First-principles data

evGW0 predicts that Be2GeSiN4 [No. 7] has a computed bandgap of 6.91 eV.

r2SCAN meta-GGA gives Rh2CoGe [No. 225] a mass per unit volume of 10.61 g/cc, a decomposition energy (negative if stable) of 57 meV/atom, an E_coh of 5.17 eV atom⁻¹ and a DOS at the Fermi level of 0.44 per eV per atom.

DFT-LDA predicts that Ni2Cu4Sn5 [No. 15] has a mass per unit volume of 8.96 g/cc, a decomposition energy (negative if stable) of 10 meV/atom and a DOS at the Fermi level of 0.33 per eV per atom.

r²SCAN+rVV10 gives Ba2Mg2Sb2Te [R-3m] a shear modulus G of 25 GPa and a Young's modulus of elasticity of 61 GPa.